DFT results

At the r2SCAN level, orthorhombic Ru5Pt3 (space group Amm2) shows a mass density of 15.99 g cm⁻³, a mean NN distance of 2.680 Å, a cell parameter a of 4.363 Å, a cell length b of 5.484 Å, a length of lattice vector c of 9.467 Å and a Pt-site bond length averaged over the 12 nearest neighbours of 2.719 Å. According to r2SCAN, orthorhombic Ta4Pd5Pt (space group Cmmm) has a mass density of 15.18 g cm⁻³, a mean NN distance of 2.785 Å, a cell parameter a of 4.000 Å, a cell length b of 19.90 Å, a length of lattice vector c of 3.988 Å and a Pd–neighbour distance averaged over the 12 closest atoms of 2.823 Å.